Computed values

[LDA] UFe₂P₂ [I4/mmm], Nb_{U} defect, substitution level 1/5: DOS within ~0.4 eV of EF = 1.343 states/eV per atom, M_tot per cell = 0.000 μB, maximum local spin moment = 0.000 μB
[r2SCAN] CaPd₄Ge₂(001) surface [P4₂/mnm], 7.7 Å thin film: mean nearest-neighbour (NN) spacing = 2.552 Å, vertical distance between the film's topmost and bottommost nuclei = 5.833 Å, shortest interatomic contact = 2.440 Å
[r²SCAN+SOC] Y5RuIr4 [P4/mmm] (remark: doubtful): DOS within ~0.2 eV of EF = 0.439 states/eV per atom
[optB88-vdW] LiBa2RuO6 [Fm-3m]: calculated band-gap energy = 0.00 eV
[PBEsol] chalcopyrite silver aluminium sulfide, In_{Ag} defect, substitution level 1/8: ΔE_sub = 1.20 eV
[r2SCAN] CsLaTe₂(112̄0) surface [R3m], 9.3 Å thin film: E_vac − E_CBM = 2.35 eV
[r2SCAN] PtAg [R-3m], (10-11) surface, 9.6 Å film: mean nearest-neighbour (NN) spacing = 2.729 Å, vertical distance between the film's topmost and bottommost nuclei = 9.088 Å, shortest interatomic contact = 2.670 Å
[BEEF-vdW] Ti₂NbMoSe₈ [P1], Bi_{Se} defect (site 1 of 4), substitution level 1/32 (remark: doubtful: it includes the strain energy of another functional's geometry): ΔE_sub = 1.68 eV
[PBEsol] Ga₂Sn₂Bi(101) surface [I4/mmm], 3.8 Å thin film: workfunction = 4.25 eV
[PET-OMat-S (machine-learned potential)] SnHf₂MoS₈ [C2/m], Liᵢ (q = 0) defect, 24-atom simulation cell, with respect to the elemental phases: energy of formation = -2.34 eV
[PBEsol] CsAuTeSe₂(001) surface [C2/c], 10.9 Å thin film: γ_surf = 0.13 J/m^2
[r2SCAN] Cu₃BiSe₄ [I4̄2m], Sn_{Bi} defect, substitution level 1/4: lattice constant a = 5.699 Å, lattice parameter c = 11.38 Å, average distance from the impurity site to the 4 nearest atoms = 2.597 Å, per-atom volume change ΔV/V0 = -1.130 %
[r2SCAN] NiCuAl₂ [Fm3̄m], Au_{Cu} defect, substitution level 1/8: DOS within ~0.4 eV of EF = 0.227 states/eV per atom
[r²SCAN+D3(BJ)] YAgSSe(101̄1) surface [R3̄m], 11.2 Å thin film: γ_surf = 0.99 J/m^2
[r2SCAN] Mg₄IrPtSi₂ [P6̄m2]: lattice constant a = 4.222 Å, lattice parameter c = 8.642 Å
[PBEsol] FePd2Ni5 [C2/m]: DOS within ~0.4 eV of EF = 1.216 states/eV per atom, degree of spin polarisation around EF = -46.04 %, maximum local spin moment = 2.707 μB
[AM05] SrCa₂YSe₄ [P2/m], Ca_{Y} (q = 0) defect, 32-atom simulation cell, with respect to the elemental phases (remark: doubtful: it includes the strain energy of another functional's geometry): energy of formation = -0.60 eV
[r2SCAN] Au₂SnSb(112̄0) surface [R3̄m], 8.1 Å thin film: DOS within ~0.2 eV of EF = 0.487 states/eV per atom
[HSE06] Pb4O2SBr2 [C2/m], (010) surface, 4.1 Å film: γ_surf = 0.22 J/m^2
[N12] Hf₂Nb₃TiC₆(110) surface [C2/m], 9.0 Å thin film (remark: doubtful: it includes the strain energy of another functional's geometry): γ_surf = 2.59 J/m^2
[PET-OMat-S (machine-learned potential)] Nb₁₃Au₃ [Pmmm], Au_{Nb} (q = 0) defect (site 3 of 6), 32-atom supercell, Nb-rich conditions: energy of formation = 0.56 eV
[rev-vdW-DF2] Rb₂NbVO₂I₈ [P1̄]: mean atomic volume = 32.2 Å³ per atom
[PBEsol] Co₄Pt₂Cu(112̄0) surface [R3̄m], 5.2 Å thin film: γ_surf = 2.31 J/m^2
[r²SCAN+rVV10] ZrFe10Si2 [C2/m], neutral Fe-on-Si antisite, 26-atom cell: DOS within ~0.4 eV of EF = 0.553 states/eV per atom, degree of spin polarisation around EF = -23.06 %, M_tot per cell = 50.01 μB, maximum local spin moment = 2.881 μB